First-principles data

Calculations on monoclinic NaScV2O7 [C2] with DFT-r2SCAN yield an electron effective mass along a direction 8° from [100] of 1.8 mₑ, an electron effective mass at 8° from the normal to the ab plane of 2.9 mₑ and an electron effective mass along [010] of 16 mₑ.
With r2SCAN+rVV10, we obtain for monoclinic MgV2O2F8 [C2/m] an electron mass parallel to the a-axis of 8.8 mₑ and an electron effective mass along [010] of 18 mₑ.
Calculations on rhombohedral Na3Tl(NO3)4 [R32] with DFT-r2SCAN yield an ab-plane effective electron mass of 4.9 mₑ and a conduction-band effective mass along c of 13 mₑ.
With r2SCAN+rVV10, we obtain for orthorhombic Rb5Nb2S4Br9 [Immm] an electron mass parallel to the a-axis of 1.8 mₑ and an electron effective mass along [010] of 32 mₑ.